According to rev-vdW-DF2, the band of the O-H stretch of hydrogen-bonded OH bonded to Si (the higher in wavenumber of 2 such; one mode per cell) at the reacting site after the step O-MoCl4* + H2O → O-MoCl3(OH)* + HCl (earlier: MoCl5 binds at O-H and loses Cl as HCl) on (101)-oriented alpha-cristobalite SiO₂ with 4.9 Q3 Si-OH surface sites per nm² (cell area 1.6 nm²) (remark: not checked against measurements; the product may have lower forms) has an infrared intensity per cell for polarization perpendicular to the surface of 150 km/mol.
According to r²SCAN+rVV10, the band of the bend of OH bonded to Si (mixed with the motion of the slab's own bonds; Si-O stretch of OH bonded to Si; 8 modes per cell) at the reacting site before the step O-H* + HfCl4 → O-HfCl3* + HCl on Si(111) with each topmost Si atom capped by a single OH group (cell area 1.2 nm²) (remark: not checked against measurements; an idealized termination) has an infrared intensity per cell for polarization perpendicular to the surface of 270 km/mol.
At the r²SCAN+rVV10 level, the band of the symmetric Al-C stretch of CH3 bonded to Al (mixed with the rock of CH3 bonded to Al; one mode per cell) at the reacting site before the step O-H* + O-AlMe2* → (O)2AlMe* + CH4 (earlier: AlMe3 monomer binds at O-H and loses Me as CH4) on amorphous InGaZnO₄ with 6.9 OH/nm² (cell area 1.2 nm²) (remark: not checked against measurements; one small patch, and a learned potential made the glass; noisy force constants) shows an infrared intensity per cell for polarization perpendicular to the surface of 0.8 km/mol.
At the rev-vdW-DF2 level, the band of the skeletal bend at CH bonded to two C and Ru (mixed with the antisymmetric Ru-C stretch of CH bonded to two C and Ru; one mode per cell) at the reacting site after the step N-H* + Ru(EtCp)(dmpd) → N-Ru(EtCp)* + Hdmpd (dmpd = 2,4-dimethylpentadienyl) on β-Si₃N₄(0001) with surface densities of 6.0 nm⁻² for NH₂ and 6.0 nm⁻² for NH (cell area 1.5 nm²) (remark: not checked against measurements; the product may have lower forms) shows an infrared intensity per cell for polarization perpendicular to the surface of 1.0 km/mol.
According to DFT-PBEsol, the band of the antisymmetric W-F stretch of F bonded to Ru and W (one mode per cell) at the reacting site after the step WF5* → WF4* + F* (earlier: WF6 dissociates at its bond to F) on Ru(0001) with no preadsorbed species (cell area 1.0 nm²) (remark: not checked against measurements; the product may have lower forms) has an infrared intensity per cell for polarization perpendicular to the surface of 0.1 km/mol.
According to DFT-PBEsol, the band of the bend of OH bonded to two Hf (the higher in wavenumber of 2 such; 2 modes per cell) at the reacting site before the step O-H* + SiCl4 → O-SiCl3* + HCl on (-111) facet of monoclinic HfO₂ hydroxylated to 2.3 terminal and 2.3 bridging OH sites per nm² (cell area 1.3 nm²) (remark: not checked against measurements; rough, from few k-points) has an IR intensity per cell summed over both in-plane directions of 220 km/mol.
According to rev-vdW-DF2, the band of the C-H stretch of CH bonded to two C and two Ta (4 modes per cell) at the reacting site after the step RuCp2 → Ru(C5H5)* + C5H5* on Ta(110) with no preadsorbed species (cell area 1.2 nm²) (remark: not checked against measurements; the product may have lower forms) has an infrared intensity per cell for polarization perpendicular to the surface of 1.3 km/mol.
At the DFT-PBEsol level, the band of the O-H stretch of hydrogen-bonded OH bonded to two Al and Zn (the higher in wavenumber of 2 such; one mode per cell) at the reacting site after the step O-SiMe3* + ZnEt2 → O-ZnEt* + SiMe3Et (earlier: SiMe3(NMe2) binds at O-H and loses NMe2 as HNMe2) on hydroxylated α-Al₂O₃(0001) surface with 15.3 bridging OH groups per nm² (cell area 1.4 nm²) (remark: not checked against measurements; another conformer than in r2SCAN+rVV10; the product may have lower forms; rough, from few k-points) shows an IR intensity per cell summed over both in-plane directions of 820 km/mol.